Calculated properties

Q: What does HSE06 give for a (010)-oriented Pd3Ag4 surface [Immm] (5.9 Å thin film) (remark: doubtful: it includes the strain energy of another functional's geometry)?
A: The surface formation energy is 1.2 J m⁻².

Q: What does GGA-PBEsol give for Ge substituting for P (site 2 of 2) in BaH2SiP4O14 [P-1] (1 in 8)?
A: The net μ_spin per cell is 1 μB and the maximum local spin moment is 0.232 μB.

Q: What does r²SCAN give for Ag substituting for Nb (5-fold site) in gamma-Nb4N3 [I4/mmm] (1 in 20)?
A: The DOS within ~0.4 eV of E_F is 0.390 states/eV per atom.

Task: estimate the r²SCAN result for O substituting for N in Ba2IrGaN [P4/mmm] (12.5% O doping) (remark: doubtful: the cells may differ in a second way, such as a distortion that only some of them made, so their differences needn't come from the stated change).
Answer: lattice parameter a 5.884 Å, unit-cell parameter c 3.754 Å and relative change in volume per atom 0.637 %

Task: estimate the GGA-PBEsol result for W2Pd3Pt3 [C222].
Answer: theoretical band gap 0.0 eV

Task: estimate the HSE06+D3(BJ) result for I substituting for S (site 1 of 5) in Hf3Ta2S5Se5 [P3m1] (site fraction 1/15).
Answer: substitution energy 0.4 eV

Task: estimate the SG4 result for ordered HfS0.25Se1.5Te0.25 [P3m1].
Answer: DOS within ~0.4 eV of E_F 0.155 states/eV per atom

Task: estimate the HSEsol result for ZrGaAl2 [I4/mmm].
Answer: DOS within ~0.4 eV of E_F 0.253 states/eV per atom

Task: estimate the GGA-PBEsol result for MgLa3Y2 [P4/mmm].
Answer: softest optical mode frequency at q = 0 (negative if unstable) 50.60 cm^-1

Q: What does PET-OMat-S (machine-learned potential) give for a nanosheet of Hf2Zr2VSe10 [C2/m] (1L) (remark: doubtful: it includes the strain energy of another functional's geometry)?
A: The formation energy is -1.2 eV per atom.

Task: estimate the MACE-MPA-0 (machine-learned potential) result for MgYZn2In [F222].
Answer: Debye temperature Θ_D from the average sound velocity 282.7 K

Q: What does r²SCAN give for Sc4SiTe3 [I4/mmm]?
A: The lattice parameter a is 5.766 Å, the unit-cell parameter c is 11.75 Å, the ρ_calc is 5.023 g cm⁻³, the mean distance to the closest neighbouring atom is 2.787 Å and the shortest interatomic contact is 2.615 Å.

Task: estimate the r²SCAN result for a (10-10)-oriented La3Te2S surface [P-3m1] (11.2 Å thin film).
Answer: surface formation energy 1.0 J m⁻²

Q: What does MACE-MPA-0 (machine-learned potential) give for NiZnGa [P42/mmc]?
A: The bulk modulus B is 98 GPa.

Q: What does LDA give for neutral Ti on the Bi site in Ti4BiN2S [P-6m2] (32 atoms/cell)?
A: The DOS within ~0.4 eV of E_F is 0.581 states/eV per atom.

Q: What does r²SCAN give for a neutral missing Ba atom in Ba3AlN3 [P63/m] (42 atoms/cell) (remark: doubtful: the moment doesn't fit the electron count, so bands are partly filled on this k-mesh)?
A: The theoretical max. energy gap near E_F is 0.272 eV and the theoretical energy separation between the highest filled and lowest empty states is 0.000 eV.

Task: estimate the GGA-PBEsol result for a neutral O interstitial in Ag14GaGe [Amm2] (32-atom cell, from the pure elements).
Answer: defect formation energy -0.9 eV

Task: estimate the vdW-DF-cx result for a (10-11)-oriented magnesium metagermanate ilmenite surface (8.2 Å thin film).
Answer: electron affinity (EA) 3.5 eV

Task: estimate the r²SCAN result for the (010) surface of Pd2NiTe2 [Ibam] (22.5 Å film).
Answer: theoretical band gap 0.0 eV

Task: estimate the MEAM (force field) result for Mn4Co3Ni [I4/mmm] (remark: without LO-TO splitting).
Answer: maximum zone-center phonon frequency (no LO-TO splitting) 264 cm^-1

Q: What does r²SCAN give for ordered Zn0.375Hg0.625Se0.5Te0.5 [Cm]?
A: The formation energy is -0.4 eV per atom.

Task: estimate the r²SCAN result for a neutral Mo-on-Ti antisite (next to 3 Ge, 1 Mo and 2 Si) in Ti5Mo5Ge3Si3 [Cm] (32-atom cell).
Answer: DOS within ~0.4 eV of E_F 0.583 states/eV per atom

Task: estimate the TASK result for Ba3ZrTi2O9 [P-3m1].
Answer: theoretical max. energy gap near E_F 2.941 eV and theoretical energy separation between the highest filled and lowest empty states 2.941 eV

Task: estimate the r2SCAN+rVV10 result for a (100)-oriented Mn2Ga5 surface [P4/mbm] (4.3 Å thin film) (remark: doubtful).
Answer: spin polarisation of the electronic states near the Fermi level -10.67 %